Calculated properties

SiCl adsorbate on Ru(0001) by rev-vdW-DF2 -> net Bader charge on the adsorbate 0.38 e, work function change on adsorption (one adsorbate per 1.02 nm²) 0.10 eV, highest harmonic wavenumber of the adsorbate 587 cm-1